Calculated properties

HSE06, with r²SCAN's spin-orbit correction predicts that Nb₃SBr₆Cl (No. 156) has a calculated energy gap of the photodiode's absorbing layer of 1.61 eV.
HSE06, with r²SCAN's spin-orbit correction predicts that BaSF (No. 12) has a calculated energy gap of the photodiode's absorbing layer of 3.63 eV.
HSE06, with r²SCAN's spin-orbit correction predicts that MgGaON (No. 29) has a calculated energy gap of the photodiode's absorbing layer of 3.43 eV.
G₀W₀@r²SCAN, without spin-orbit coupling predicts that orthorhombic Ca₂Si (No. 62) (wavelength: 850, thickness: 1500, diameter: 30, bias: 3, gap: G0W0, bands: hse06) has a calculated energy gap of the photodiode's absorbing layer of 0.86 eV.
HSE06, with r²SCAN's spin-orbit correction gives zinc-blende Ge₀.₅Si₀.₅ a calculated energy gap of the photodiode's absorbing layer of 1.04 eV.
HSE06, without spin-orbit coupling gives beta-Mg₂Si a calculated energy gap of the photodiode's absorbing layer of 0.56 eV.
HSE06, with r²SCAN's spin-orbit correction predicts that SiSe2 (P21/c) has a calculated energy gap of the photodiode's absorbing layer of 3.08 eV.
HSE06, with r²SCAN's spin-orbit correction gives HfSi2O6 (C2/c) a calculated energy gap of the photodiode's absorbing layer of 7.42 eV.